Within r2SCAN+rVV10, NaPd2AlO6 in C2 is found to have a density of 4.81 g/cm³, an energy above competing phases of -6 meV/atom and a cohesive energy of 4.56 eV/atom. Within r2SCAN+U, Ba3CrSn2O9 in #12 is found to have a density of 6.98 g/cm³ and an energy above competing phases of 55 meV/atom. Within r2SCAN+rVV10, Na2TeI6 in #148 is found to have a density of 4.51 g/cm³, an energy above competing phases of -5 meV/atom and a cohesive energy of 2.23 eV/atom. Hf5Al3N in P63/mcm was studied in r²SCAN, where its density equals 10.33 g/cm³, its energy above competing phases equals 47 meV/atom, its cohesive energy equals 6.01 eV/atom and its states at Fermi level equals 0.56 per eV per atom.